DFT results

r²SCAN on r²SCAN+rVV10 geometries run on dried amorphous SiO2, with strained, exposed Si and 1.4 free OH per nm², surface Si atom (bonded to 3 O, and to 2 O of the adsorbate; 1.4 Å below the adsorbate-free surface's top heavy atom) beside reacted acetylacetone (enol) (split into C5H7O2 (on Si) and H (on O)), coverage 0.69 per nm² (remark: one small patch, and a learned potential made the glass; the surface is metastable, as it has a lower form; other products may be lower) finished: Q_Bader of Si (ground state) = 3.24 e, Bader charge on core-ionised Si, counting the hole's positive charge = 3.41 e
r²SCAN on r²SCAN+rVV10 geometries run on bare Si(100), with buckled dimers (p(2×2)), surface Si atom (bonded to 3 Si, and to S of the adsorbate; 0.4 Å below the adsorbate-free surface's top heavy atom) beside intact adsorbed COS, coverage 0.85 per nm² (remark: partly dissociated, with a bond stretched by over 18%) finished: Q_Bader of Si (ground state) = 0.55 e, Bader charge on core-ionised Si, counting the hole's positive charge = -0.82 e